Simulation summary

GeTaCSn (P3m1, no. 156) by PBEsol → formation energy 0.75 eV per atom
TaNbC2 (Cm) by PBE → formation energy -0.64 eV per atom
InB5P6 (Amm2, no. 38) by r2SCAN+D3(BJ) (remark: doubtful: it includes the strain energy of another functional's geometry) → formation energy 0.21 eV per atom
Nb2F (Fmmm) by PBEsol → formation energy -0.92 eV per atom
NaAgCuF4 (Pc, no. 7) by LDA → formation energy -1.84 eV per atom
ZrS2 (P21/c, no. 14) by LDA (remark: doubtful: it includes the strain energy of another functional's geometry) → formation energy -1.71 eV per atom; vs expt.: ZrS2 (hexagonal, P-3m1): formation enthalpy = -577.4 kJ/mol (298 K)
HfAlN (P31m, no. 157) by PBE → formation energy -0.64 eV per atom
HfRuN2 (P-6m2, no. 187) by PBE → formation energy -0.12 eV per atom